Computed values

Compound & Space group & System & Method & Remark & Result \\
\hline
SnAu$_{6}$La$_{2}$ & P$\bar{3}$m1 & - & r2SCAN & - & G 19 GPa; Young's modulus of elasticity 53 GPa \\
Hg2ZnSe3 & Cc & interstitial Si & r²SCAN+rVV10 & - & V(host + one Si atom) − V(host) 18.5 Å^3; Δμ$_{tot}$ of the cell upon incorporation of a single Si atom 0.00 μ_B \\
Nb$_{2}$ZrC & Cmmm & - & r²SCAN+rVV10 & - & formation energy -0.45 eV/atom \\
Bi$_{8}$Pd$_{3}$La$_{4}$ & P$\bar{4}$m2 & - & r²SCAN+rVV10 & another defect is cheaper & lowest antisite pair formation energy 1.73 eV \\